[optB86b-vdW] Y3Zn [P4/mmm]: average DOS within approximately ±0.4 eV of the Fermi level = 1.254 states/eV per atom
[vdW-DF-cx] Sc2PdAu3 [P4mm]: average DOS within approximately ±0.4 eV of the Fermi level = 0.443 states/eV per atom
[r2SCAN+SOC] TaNb2Au6Pb3 [Cmmm]: average DOS within approximately ±0.4 eV of the Fermi level = 0.575 states/eV per atom
[LDA] Fe2BiSbO8 [Immm], ε_[100] = +0.8%, uniaxial: average DOS within approximately ±0.4 eV of the Fermi level = 0.426 states/eV per atom, highest spin magnetic moment among all atomic sites = 3.669 μB
[PBEsol] VTa2Nb2 [P-1]: average DOS within approximately ±0.4 eV of the Fermi level = 1.406 states/eV per atom
[r2SCAN+SOC] NiPt2Au9 [C2/m], +1.5% biaxial strain in the (001) plane: average DOS within approximately ±0.4 eV of the Fermi level = 0.525 states/eV per atom
[LDA] Ag3AlB8 [P6/mmm]: average DOS within approximately ±0.4 eV of the Fermi level = 0.232 states/eV per atom
[PBEsol] SrAu2AgAl2 [C2/m]: average DOS within approximately ±0.4 eV of the Fermi level = 0.356 states/eV per atom